First-principles data

With GGA-PBEsol, we obtain for Mg$_2$Ag$_3$In$_3$ in #187 a D(E) averaged from about 0.2 eV below to about 0.2 eV above E$_F$ of 0.297 states/eV per atom. With optB88-vdW, we obtain for TiMoS$_2$Se$_2$ in #156 (using the WMoS$_2$Se$_2$ cell parameters) a D(E) averaged from about 0.2 eV below to about 0.2 eV above E$_F$ of 0.221 states/eV per atom. With GGA-PBEsol, we obtain for an isolated sheet of niobium disulfide a D(E) averaged from about 0.2 eV below to about 0.2 eV above E$_F$ of 0.609 states/eV per atom. Calculations on Cs$_2$CuAsBr$_6$ in #123 with WC (remark: doubtful) yield a D(E) averaged from about 0.2 eV below to about 0.2 eV above E$_F$ of 0.181 states/eV per atom. With rSCAN, we obtain for CaPdOS in Pmmm a D(E) averaged from about 0.2 eV below to about 0.2 eV above E$_F$ of 0.511 states/eV per atom and a Fermi-surface average of v$_F$ of 3.003 10⁵ m/s. With GGA-PBE, we obtain for InAl$_2$Sb$_3$ in #156 (remark: doubtful) a D(E) averaged from about 0.2 eV below to about 0.2 eV above E$_F$ of 0.511 states/eV per atom. With LDA (VWN), we obtain for Mn2Ir3Au3 in P-4m2 a D(E) averaged from about 0.2 eV below to about 0.2 eV above E$_F$ of 0.868 states/eV per atom, a spin polarisation near the Fermi level of 43.99 % and a largest single-site spin moment (m$_{max}$) of 3.665 μB. With LDA, we obtain for CdRuPSb in R3m (on the lattice of CdRuPAs) a D(E) averaged from about 0.2 eV below to about 0.2 eV above E$_F$ of 0.616 states/eV per atom and a Fermi-surface average of v$_F$ of 5.194 10⁵ m/s. With LDA, we obtain for Na$_3$Ag$_2$ in #123 (pressurized to 1 GPa) a D(E) averaged from about 0.2 eV below to about 0.2 eV above E$_F$ of 0.268 states/eV per atom. Calculations on Sb$_2$TlP$_3$ in #187 with WC yield a D(E) averaged from about 0.2 eV below to about 0.2 eV above E$_F$ of 0.554 states/eV per atom. With RPBE, we obtain for GeSiC in #44 ((001) in-plane biaxial strain of +2%) a D(E) averaged from about 0.2 eV below to about 0.2 eV above E$_F$ of 0.035 states/eV per atom. With WC+SOC, we obtain for WSnTe$_4$ in #156 (pressurized to 4.5 GPa) (remark: doubtful: the result may have an error that comes from the set-up or the analysis) a D(E) averaged from about 0.2 eV below to about 0.2 eV above E$_F$ of 0.601 states/eV per atom. Calculations on LiAg2 in Fd-3m (+1% biaxial strain in the (001) plane) with GGA-PBE yield a D(E) averaged from about 0.2 eV below to about 0.2 eV above E$_F$ of 0.325 states/eV per atom, a strain energy of 0.631 meV atom⁻¹ and a mean biaxial stress (tension positive) of 0.589 GPa. Calculations on VMoSi in #189 (pressurized to 3 GPa) with GGA-PBE yield a D(E) averaged from about 0.2 eV below to about 0.2 eV above E$_F$ of 0.494 states/eV per atom. With TPSS, we obtain for fluorite-type germanium dioxide a D(E) averaged from about 0.2 eV below to about 0.2 eV above E$_F$ of 0.017 states/eV per atom. Calculations on HfZrNbS$_6$ in #156 with r²SCAN yield a D(E) averaged from about 0.2 eV below to about 0.2 eV above E$_F$ of 0.275 states/eV per atom.